1. β-Si3N4 (P63/m), P on Si's site next to interstitial H, net spin 0 μB at charge +2 and 1 μB at charge +1, in a metastable form at charge +1: r2SCAN + one-dimensional multiphonon theory with HSE06 coupling (remark: one charge is never the lowest (negative U); the pair isn't bound at some charges; such values missed their lab check badly, and real capture can be far faster) direct multiphonon capture cross-section at 300 K (hole capture at charge +1) 6.3e-23 cm²